Simulation summary

We ran r²SCAN+rVV10 on the band of the O-H stretch of hydrogen-bonded OH bonded to Si (the 3rd highest in wavenumber of 3 such; one mode per cell) at the reacting site after the step O-H* + SiMe3(NEt2) → O-SiMe2(NEt2)* + CH4 on a-SiO2 surface at a coverage of 4.1 OH/nm² (cell covering 1.5 square nanometres) (remark: not checked against measurements; one small patch, and a learned potential made the glass; the product may have lower forms) and found that its IR intensity per cell with the field normal to the surface is 220 km/mol.